Simulation summary

r2SCAN meta-GGA gives an O atom (bonded to 1 In and 3 Zn; 2.74 Å from the defect) at an O vacancy holding one H (charge -1; as H on metal; the missing O was bonded to 1 In and 3 Zn; nearest metals In at 1.7 Å, Zn at 1.9 Å, Zn at 2.0 Å, Zn at 2.2 Å and Zn at 3.1 Å) in a-In-Zn-O (cation ratio In:Zn = 1:3) (remark: not checked against measurements; a learned potential made the glass; it may ionize in a larger cell; metals trap two of the electrons, and in HSE06 such forms are almost never as stable as charge +1; without the cell's charged background, about 0.2 eV higher per unit of positive charge; with the core hole its sign may differ) an initial-state O 1s binding-energy shift (relative to its element's mean in the defect-free film) of -0.14 eV and an initial-state O 1s binding-energy shift (relative to the same atom without the defect) of -0.18 eV. r2SCAN meta-GGA predicts that the S-C pair (S_Ge–C_Ge) in diamond-cubic germanium (at the measured lattice, charge 0, C3v symmetry, local vibrational mode: the highest of 2, 2-fold degenerate) has a harmonic wavenumber of 680 cm-1, a harmonic wavenumber (64-site cell, one k-point) of 693 cm-1 and a harmonic wavenumber (¹³C in place of ¹²C at the defect's C) of 655 cm-1.